Calculated properties

Q: What does r²SCAN+SOC give for a Sb-for-Sn substitution (SbSn) (site 2 of 2) in Sn₂MoNbS₈ [No. 25] (1 in 4) (remark: doubtful: it includes the strain energy of another functional's geometry)?
A: The substitution energy E_sub is 0.35 eV.